First-principles data

## ordered In0.75Al0.25N (P-43m)
HISS results
calculated energy band gap: 2.23 eV

## Sc2CS (R3m), (0001) in-plane biaxial strain of +1%
r2SCANh results
calculated energy band gap: 0.95 eV

## CrNbWN3 (P3m1)
optB88-vdW results
remark: not the ground state; doubtful
calculated energy band gap: 0.00 eV

## MoNb3C2N2 (P3m1)
r2SCAN+SOC results
calculated energy band gap: 0.00 eV